First-principles data

transition-state theory on r2SCAN+rVV10 predicts that the reaction Hf(NEtMe)4 → Hf(NEtMe)3* + NEtMe* (with further changes of bonds; Hf(NEtMe)4 = tetrakis(ethylmethylamido)hafnium) on OH-covered m-HfO2(-111) (terminal hydroxyls: 2.3 nm⁻², bridging hydroxyls: 2.3 nm⁻²) (1.31 nm² cell, gas at 10 Pa) (remark: this method missed its lab check on sticking probabilities; crowded by its periodic images; with estimated vibrations) has a log10 of the pre-exponential factor for the reaction from the adsorbed state in s⁻¹ at 250 °C of 12.2 and a log10 of the rate constant from the adsorbed state in s⁻¹ at 250 °C of 5.3. transition-state theory on optB88-vdW//r2SCAN+rVV10 predicts that the reaction MoO2Cl2 → MoO2Cl* + Cl* at a full inhibitor layer of isopropanol (bound by iPrOH → C3H7O* + ½ H2; 5.0 per nm²) on bare TiN(100) (1.78 nm² cell, gas at 10 Pa) (remark: not checked against measurements; from a constrained structure, not a true saddle; its electronic state is in doubt; the adsorbed precursor is ionized, so this holds only at about one per cell; the top may be a constrained point on the way into the layer; with estimated vibrations) has a log10 of the rate constant from the adsorbed state in s⁻¹ at 400 °C of 3.8.